Simulation summary

Formula, System, Theory, Widest Cl–Si–N angle [degrees]
gaseous SiCl3(NH2)⁺, "doublet, cation of: aminotrichlorosilane", ωB97X-D3(BJ), 105